Computed values

orthorhombic ScLa₃Ge₃ (Cmce) | r²SCAN | volume: 27.1 Å³ per atom
HgAs2S4 (C2) | r²SCANh | magnetic moment: 0.00 μB/atom
CsCr2OsO6 (P6322) | r²SCAN+U | shear modulus: 24 GPa | elastic modulus (E): 64 GPa
monoclinic SnBaSb₂S₆ (P2₁/m) | r²SCAN | formation energy per atom: -0.77 eV atom⁻¹
La3Sc2AlO9 (C2/c) | derived from the RPA on formation and cohesion (on r²SCAN's orbitals) | random-phase approximation (RPA) formation energy E_f normalized per O atom: -6.20 eV
rhombohedral Fe₆TaTi (R3̄m), (0001) face | r²SCAN | E_surf: 2.17 J/m²
rhombohedral CoFe₂Mn₂ (R3̄m) | r²SCAN | formation energy per atom: 0.07 eV atom⁻¹
W2CuSn (P3m1) | r²SCAN | magnetic moment: 0.00 μB/atom
monoclinic Ba₅C₂F₂ (C2/m) | r²SCAN | volume: 28.2 Å³ per atom
trigonal ordered CuTe₀.₂S₀.₈ (P3̄m1) | HSE06+D3 | magnetic moment: 0.02 μB/atom
monoclinic Rh₆FeCu₅O₁₃ (P2₁) | r²SCAN+U | volume: 11.5 Å³ per atom
Ti4Te5 (P-1) | r²SCAN+rVV10 | volume: 24.6 Å³ per atom
monoclinic GaCu₃O₆ (Pc) | r²SCAN | maximum on-site magnetic moment: 0.88 μ_B | J_s: 0.00 T | energy of the lowest non-ferromagnetic order relative to the ferromagnetic state: -108.1 meV per magnetic atom
orthorhombic Ag₃Sc₂Ge₃ (Pmmn) | r²SCAN | volume: 18.3 Å³ per atom
Hf2ZrO6 (P42/mnm) | a learned potential, quasi-harmonic to first order, on a structure that the potential relaxed and DFT didn't | average linear thermal expansion coefficient at 300 K (machine-learning potential): 2.4 ppm/K | average linear CTE (300–1000 K, MLIP): 3.4 ppm/K | Grüneisen γ (300 K, ML potential): 0.62 | (∂P/∂T)_V at 300 K from a machine-learned interatomic potential: 1.56 MPa/K | MLIP-predicted coefficient of thermal expansion α_a at 300 K: 1.1 ppm/K | b-axis CTE at 300 K (ML potential): 1.1 ppm/K
monoclinic Mn(O₂)(OH)₂·2H₂O (P2₁/c) | r²SCAN+U+rVV10 | volume: 7.8 Å³ per atom
triclinic MoV₃Ba₂O₄F₁₇ (P1) | HSE | volume: 21.2 Å³ per atom
Fe2MnSn (Cmcm), double counting: fixed, bands: r2scan, kelvin: 600 | r²SCAN+DMFT at 600 K with a fixed double counting | DMFT magnetic-ion character of the band-edge states (lesser of the two edge values, 0 if there is no gap or a broad band defines it): 0.00 % | DMFT lasting moment m averaged over the Mn sites: 2.93 μ_B
Sr3AlWN5 (P21/c) | r²SCAN | formation energy per atom: -1.23 eV atom⁻¹
Hf2GeO2 (P-1) | r²SCAN | volume: 14.3 Å³ per atom
Ge3MoO6 (P-1) | r²SCAN+U | calculated bandgap energy: 2.83 eV
monoclinic W₃O₅ (C2/m) | r²SCAN | formation energy per atom: -1.83 eV atom⁻¹
CrVO4-type GaPO4 (Cmcm) | r²SCAN | formation energy per atom: -2.28 eV atom⁻¹; vs experiment: GaPO4 (trigonal, P3121): formation enthalpy = -2.441 eV/atom
hexagonal GaCuFe (P6₃/mmc), (101̄0) face | r²SCAN | E_surf: 1.78 J/m²